Formula, Symmetry, Theory, Calculated Eg (direct) [eV]
Cu2CdSiS2Se2, Fmm2, evGW0@r²SCAN, 1.395